Formula & Symmetry & Functional & Result \\
\hline
BaZnSi & P6₃/mmc, No. 194 & r2SCAN meta-GGA & unscreened plasma energy of free electrons 2.12 eV; least unscreened plasma energy over polarisations 1.30 eV; lowest plasmon 10.73 eV; sunlight absorbed by an opaque piece 60 %; daylight through a 10 nm film 44 %; width of hyperbolic range 0.00 eV \\
Ni₅SnTe₂ & I4/mmm, No. 139 & r2SCAN+rVV10 & unscreened plasma energy of free electrons 3.14 eV; least unscreened plasma energy over polarisations 0.99 eV; lowest plasmon 17.19 eV; plasmonic quality −ε1/ε2 at 633 nm 0.49; sunlight absorbed by an opaque piece 40 %; daylight through a 10 nm film 30 % \\
YAgAu₂Ga₂ & P3̄m1, No. 164 & r2SCAN meta-GGA & unscreened plasma energy of free electrons 5.94 eV; least unscreened plasma energy over polarisations 5.39 eV; lowest plasmon 12.60 eV; plasmonic quality −ε1/ε2 at 633 nm 0.78; sunlight absorbed by an opaque piece 33 %; daylight through a 10 nm film 37 % \\
SrPdZn₁₁ & C2/m, No. 12 & r2SCAN meta-GGA & unscreened plasma energy of free electrons 5.68 eV; least unscreened plasma energy over polarisations 4.84 eV; lowest plasmon 11.83 eV; plasmonic quality −ε1/ε2 at 633 nm 0.79; sunlight absorbed by an opaque piece 25 %; daylight through a 10 nm film 21 % \\
SrRu₂GeP & I4mm, No. 107 & r2SCAN meta-GGA & unscreened plasma energy of free electrons 3.94 eV; least unscreened plasma energy over polarisations 3.62 eV; lowest plasmon 15.60 eV; sunlight absorbed by an opaque piece 54 %; daylight through a 10 nm film 35 %; width of hyperbolic range 0.00 eV \\
Ca₂Au₃Al₄Ge₂ & Cmmm, No. 65 & r2SCAN meta-GGA & unscreened plasma energy of free electrons 5.12 eV; least unscreened plasma energy over polarisations 3.65 eV; lowest plasmon 14.16 eV; plasmonic quality −ε1/ε2 at 633 nm 0.28; sunlight absorbed by an opaque piece 40 %; daylight through a 10 nm film 42 % \\
HfTiB3 & Cmcm & r2SCAN meta-GGA & unscreened plasma energy of free electrons 4.12 eV; least unscreened plasma energy over polarisations 3.55 eV; lowest plasmon 21.97 eV; sunlight absorbed by an opaque piece 48 %; daylight through a 10 nm film 24 %; width of hyperbolic range 0.00 eV \\
ZrCuGe₂ & P4/nmm, No. 129 & r2SCAN meta-GGA & unscreened plasma energy of free electrons 4.58 eV; least unscreened plasma energy over polarisations 3.54 eV; lowest plasmon 17.78 eV; sunlight absorbed by an opaque piece 43 %; daylight through a 10 nm film 20 %; width of hyperbolic range 0.00 eV \\
Zr₂NiN & Cmcm, No. 63 & r2SCAN meta-GGA & unscreened plasma energy of free electrons 4.50 eV; least unscreened plasma energy over polarisations 2.08 eV; lowest plasmon 15.53 eV; plasmonic quality −ε1/ε2 at 633 nm 0.15; sunlight absorbed by an opaque piece 41 %; daylight through a 10 nm film 27 % \\
HfRu₂Zn & P4/mmm, No. 123 & r2SCAN meta-GGA & unscreened plasma energy of free electrons 5.30 eV; least unscreened plasma energy over polarisations 5.11 eV; lowest plasmon 14.48 eV; sunlight absorbed by an opaque piece 43 %; daylight through a 10 nm film 41 %; width of hyperbolic range 0.00 eV \\
Sr₂RhPd₃In₄ & P4̄m2, No. 115 & r2SCAN meta-GGA & unscreened plasma energy of free electrons 4.20 eV; least unscreened plasma energy over polarisations 3.69 eV; lowest plasmon 10.62 eV; plasmonic quality −ε1/ε2 at 633 nm 1.1; sunlight absorbed by an opaque piece 30 %; daylight through a 10 nm film 40 % \\
Ca₂RhP & Amm2, No. 38 & r2SCAN meta-GGA & unscreened plasma energy of free electrons 2.14 eV; least unscreened plasma energy over polarisations 1.49 eV; lowest plasmon 12.84 eV; sunlight absorbed by an opaque piece 58 %; daylight through a 10 nm film 32 %; width of hyperbolic range 0.00 eV \\